Simulation summary

o-HfO₂ in Pca2₁, (Al_Hf + Si_Hf) complex, charge 0, spin 1/2, about C1 symmetry, nucleus: O with 1 Si at 1.67 Å and 2 Hf at 2.22 to 2.33 Å, 2.67 Å from the atom with the most spin by r²SCAN on HSE06 geometries (remark: a lower, rearranged state exists; the electron may be partly the host's own; in a test radical the isotropic part was over 25% off the all-electron value) => Fermi contact hyperfine coupling a_iso of ¹⁷O -2.79 MHz, axial component of the ¹⁷O hyperfine tensor, (A∥ − A_iso)/2 -3.57 MHz
the reaction Al(CH3)I* → AlI* + CH3* on Al/Cu-terminated θ-CuAl2(101) by harmonic transition-state theory on optB88-vdW//rev-vdW-DF2 (remark: the same calculation in rev-vdW-DF2 missed its lab check on barriers) => base-10 logarithm of the forward reaction rate constant in s⁻¹ at 200 °C 3.3, base-10 logarithm of the forward reaction rate constant in s⁻¹ at 300 °C 4.8, base-10 logarithm of the forward reaction rate constant in s⁻¹ at 400 °C 5.8, base-10 logarithm of the per-site reverse rate constant in s⁻¹ at 300 °C and unit coverages 6.7
perovskite KTaO3, (111) film at +2% biaxial strain, space group Cm, pseudocubic axes a ≤ b ≤ c by DFT-PBEsol (remark: not checked against measurements; functionals disagree on how polar it is; the cell is polar, so this may be a frozen ferroelectric's response; the soft mode is very sensitive to the pseudopotentials) => ionic dipole moment per unit volume from formal charges 12.2 μC/cm²
α-Al2O3 in R-3c, interstitial Ta, charge 0, spin 1/2, about C1 symmetry, nucleus: Al with 5 O at 1.84 to 2.09 Å, 2.58 Å from the atom with the most spin by r²SCAN on HSE06 geometries => e²qQ/h of ²⁷Al -15.2 MHz, N↑ − N↓ in the atom's Voronoi cell -0.003 electrons
diffusion of the pair of substitutional Ti and a vacancy on Rh sites along the Σ5 (310)[001] symmetric tilt grain boundary in CsCl-type RhAl by DFT-PBEsol (remark: not checked against measurements; not relaxed in its magnetic state) => energy of the defect at the boundary minus that of the same defect in bulk RhAl -1.71 eV
adsorbate-free α-quartz SiO₂(0001) slab capped by siloxane linkages, reaction Ta(NMe2)5 → Ta(NMe2)4* + NMe2* (dissociative adsorption), cell area 1.44 nm² by r²SCAN+rVV10 (remark: one edge is a state of the slab's back) => vacuum-aligned highest occupied eigenvalue of the initial slab -8.78 eV, lowest unoccupied orbital energy of the unreacted slab on the vacuum scale -2.26 eV
amorphous In-Ga-Zn oxide (In:Ga:Zn = 3:2:1), O atom (neighbours Ga at 1.85 Å (which has 4 O), Zn at 1.95 Å (4 O), In at 2.16 Å (5 O)), defect-free, quenched sample 1, 1 eV broadening, energy scale calibrated to ZnO's measured peak by r²SCAN with a full core hole (remark: such values missed their lab check; a learned potential made the glass) => onset energy of the oxygen K-edge NEXAFS spectrum at the 0.25 Mb level 531.50 eV, normalized first moment of the O K-edge XAS spectrum over 528–548 eV 538.53 eV, position of the 1st of 4 absorption peaks at the O K edge 534.3 eV, O K-edge XAS peak position (peak 2 of 4) 538.1 eV, photon energy at the 3rd of 4 O K-edge absorption maxima 540.0 eV, energy of the 4th of 4 peaks in the oxygen K-edge X-ray absorption spectrum 545.3 eV
amorphous ternary oxide containing gallium and zinc in a mole ratio of 1 to 1, O atom (bonded to 2 Ga and 1 Zn; 2.85 Å from the defect) at interstitial H (charge -1; as a hydroxyl; nearest metals Zn at 2.3 Å, Zn at 2.5 Å, Zn at 2.6 Å, Zn at 2.6 Å and Ga at 2.8 Å) by DFT-r2SCAN (remark: not checked against measurements; a learned potential made the glass; metals trap two of the electrons; without the cell's charged background, about 0.2 eV higher per unit of positive charge; with the core hole its sign may differ) => O 1s binding energy shift in the initial-state approximation, relative to the O mean in the pristine film -0.16 eV, initial-state O 1s core-level binding energy shift relative to the same atom in the defect-free structure -0.18 eV
the aqueous cleavage of the Si-B bond of SiF3-BH3⁻ (a cluster model of boron-doped silicon) by F⁻, 3 further explicit waters, etchant at 1 mol/L, associative path by ωB97M-V/SMD//B3LYP-D4 (remark: this method missed its lab check; continuum solvation is poor at so high a charge) => gas-phase electronic energy term in the Gibbs free energy barrier ΔG‡ at 25 °C 361.2 kJ/mol, ΔΔG‡_solv (continuum model, 25 °C) -288.3 kJ/mol, zero-point vibrational energy (ZPVE) contribution to the Gibbs energy of activation at 25 °C 3.9 kJ/mol, thermal correction to ΔH‡ at 25 °C (ZPE not included) -6.1 kJ/mol, −TΔS‡ at 25 °C 68.2 kJ/mol
the gas-phase dissociation Mg(tBu)2 → Mg(tBu) + tBu by PBE0-D3(BJ)//ωB97X-D3(BJ) (remark: not checked against measurements) => BDE(0 K) 1.69 eV
HCOOH* → CHOH* + O* on Ir(211) already carrying 12.8 × 10¹⁴ F adatoms/cm², supercell area of 1.09 nm² by rev-vdW-DF2 (remark: the layer rearranges into a higher form than its reference, and a lower one may exist; the barrier may be too low, as DFT didn't follow the whole path) => stretched O-C bond length in the TS geometry (bond breaking) 2.03 Å, magnitude of the TS imaginary frequency with the slab atoms held fixed 112 cm^-1, net adsorbate charge at the transition state from Bader analysis -0.17 e, ΔE_ZPE‡ for the forward reaction -0.04 eV
H/4H-SiC(0001) at a coverage of one H on every surface Si site, etch step (*C)3Si• + ClF3(g) → (*C)3SiF + ClF2(g) (the dangling bond taking F from ClF3), cell area 0.98 nm² by HSE06-D3(BJ)//r²SCAN+rVV10 with a ωB97M-V cluster correction (remark: not checked against measurements; a state is metallic, and so sensitive to the k-mesh; its electronic state is in doubt; on the hexagonally stacked one of this polytype's two terraces) => reaction energy before product desorption (relative to isolated reactants) -4.77 eV